Calculated properties

| Crystal | Symmetry | Case | Theory | Remark | Result |
|---|---|---|---|---|---|
| monoclinic aluminum niobate | No. 12 | -4.5% biaxial strain in the (001) plane | r²SCAN+rVV10 | - | energy relative to the unstrained cell 65.29 meV/atom; mean in-plane stress, positive in tension -20.32 GPa |
| BaSrHfTiO6 | No. 47 | +2% biaxial strain in the (100) plane | HSE03 | - | calculated band gap 3.5 eV |
| BaB2C6 | No. 38 | - | DFT (PBE) | - | density 3.124 g/cm³; mean distance to the nearest neighbour 1.633 Å; lattice constant a 5.236 Å; lattice constant b 5.188 Å; lattice constant c 9.041 Å; mean distance from the Ba site to its 12 nearest neighbours 3.035 Å |
| HgCdS2 | P63mc | +1.5% shear strain between [0001] and [11-20] | DFT (PBEsol) | - | energy relative to the unstrained cell 0.238 meV/atom; shear stress 0.206 GPa |
| Nb4S3Se5 | P3m1 | -1.5% biaxial strain in the (0001) plane | DFT (PBE) | doubtful: the average over energy may be far from the value at the Fermi level itself, and can even change the other way | density of states within about 0.4 eV of the Fermi level 0.689 states/eV per atom |
| Nb3Si | No. 221 | - | r2SCAN meta-GGA | - | lowest optical phonon at the zone centre (negative if imaginary) 210.3 cm⁻¹ |
| Pd3Cu | No. 47 | - | DFT (PBE) | - | density of states within about 0.2 eV of the Fermi level 1.440 states/eV per atom; mean Fermi velocity 2.274 10⁵ m/s |
| MgAgAs-type TiPtGe | - | - | DFT (PBE) | - | volume 18 Å³/atom |